According to r²SCAN, Er4RhIn in F-43m has an electrons per atom (filled shells, In 5p) of 2.4 and a band centre from the Fermi level (filled shells, In 5p) of -2.29 eV.
At the r²SCAN level, BaRhIrAs2 in I-4m2 shows an electrons per atom (filled shells, As 4s) of 1.7, a band centre from the Fermi level (filled shells, As 4s) of -12.07 eV, an electrons per atom (filled shells, As 4p) of 3.8 and a band centre from the Fermi level (filled shells, As 4p) of -4.50 eV.
According to r²SCAN, Ta2Rh3Zn in P-3m1 has an electrons per atom (filled shells, Ta 5d) of 3.9, a band centre from the Fermi level (filled shells, Ta 5d) of -3.28 eV, an electrons per atom (filled shells, Rh 4d) of 8.3, a band centre from the Fermi level (filled shells, Rh 4d) of -3.48 eV, an electrons per atom (filled shells, Zn 3d) of 10 and a band centre from the Fermi level (filled shells, Zn 3d) of -7.53 eV.
At the r²SCAN level, Zr4Ni3As8 in P-4m2 shows an electrons per atom (filled shells, Zr 4d) of 3.1, a band centre from the Fermi level (filled shells, Zr 4d) of -3.06 eV, an electrons per atom (filled shells, Ni 3d) of 8.9, a band centre from the Fermi level (filled shells, Ni 3d) of -2.17 eV, an electrons per atom (filled shells, As 4s) of 1.6 and a band centre from the Fermi level (filled shells, As 4s) of -11.73 eV.
According to r2SCAN+U, AlMoO(PO4)2 in P4/ncc has an electrons per atom (filled shells, Al 3p) of 0.7, a band centre from the valence band top (filled shells, Al 3p) of -5.66 eV, an electrons per atom (filled shells, Mo 4d) of 3.5, a band centre from the valence band top (filled shells, Mo 4d) of -4.37 eV, an electrons per atom (filled shells, P 3p) of 1.0 and a band centre from the valence band top (filled shells, P 3p) of -6.22 eV.
According to r²SCAN, Sr2Pd5Si3 in Ibam has an electrons per atom (filled shells, Pd 4d) of 9.4, a band centre from the Fermi level (filled shells, Pd 4d) of -3.55 eV, an electrons per atom (filled shells, Si 3p) of 3.0 and a band centre from the Fermi level (filled shells, Si 3p) of -3.35 eV.
At the r²SCAN level, La2Au3Al in Fmmm shows an electrons per atom (filled shells, Al 3p) of 2.3 and a band centre from the Fermi level (filled shells, Al 3p) of -2.39 eV.
According to r²SCAN, HfRhPdCu in F-43m has an electrons per atom (filled shells, Hf 5d) of 2.8, a band centre from the Fermi level (filled shells, Hf 5d) of -3.52 eV, an electrons per atom (filled shells, Rh 4d) of 8.4, a band centre from the Fermi level (filled shells, Rh 4d) of -2.96 eV, an electrons per atom (filled shells, Pd 4d) of 9.2 and a band centre from the Fermi level (filled shells, Pd 4d) of -4.22 eV.
At the r2SCAN+rVV10 level, Ag3Te2Cl2 in C2/m shows an electrons per atom (filled shells, Ag 4d) of 9.8, a band centre from the Fermi level (filled shells, Ag 4d) of -3.68 eV, an electrons per atom (filled shells, Te 5s) of 1.9, a band centre from the Fermi level (filled shells, Te 5s) of -11.48 eV, an electrons per atom (filled shells, Te 5p) of 4.3 and a band centre from the Fermi level (filled shells, Te 5p) of -3.05 eV.
According to r²SCAN, Sr3In8 in Immm has an electrons per atom (filled shells, In 5s) of 1.1, a band centre from the Fermi level (filled shells, In 5s) of -5.89 eV, an electrons per atom (filled shells, In 5p) of 2.4 and a band centre from the Fermi level (filled shells, In 5p) of -2.53 eV.
According to r²SCAN, Sr2ScIr4Ge3 in P-4m2 has an electrons per atom (filled shells, Ge 4p) of 3.0 and a band centre from the Fermi level (filled shells, Ge 4p) of -3.86 eV.
At the r²SCAN level, Sc6Rh5Pd in Immm shows an electrons per atom (filled shells, Sc 3d) of 1.8, a band centre from the Fermi level (filled shells, Sc 3d) of -2.75 eV, an electrons per atom (filled shells, Rh 4d) of 8.4, a band centre from the Fermi level (filled shells, Rh 4d) of -2.97 eV, an electrons per atom (filled shells, Pd 4d) of 9.3 and a band centre from the Fermi level (filled shells, Pd 4d) of -3.99 eV.